{"formula": "AlZn2CuTe4", "sg": "#121", "case": "temperature: 600, bands: hse06, doping: 20", "xc": "Boltzmann transport at a constant relaxation time (r²SCAN's bands fitted to HSE06's, with spin-orbit coupling)", "p-type Seebeck coefficient S (CRTA, p = 10²⁰ cm⁻³, T = 600 K) [uV/K]": 176, "hole m*_cond at p = 10²⁰ cm⁻³ and 600 K [m_e]": 0.55, "Nv*K* for holes (p = 10²⁰ cm⁻³, T = 600 K)": 1.9, "peak thermoelectric power factor (PF) for holes at 600 K with a constant relaxation time of 10 fs [μW/(cm K²)]": 17.1, "maximum p-type power factor along the best axis at 600 K (τ = 10 fs) [μW/(cm K²)]": 17.2, "ratio of the maximum p-type power factor along the best axis to the worst-axis power factor at the same carrier concentration and 600 K": 1.0}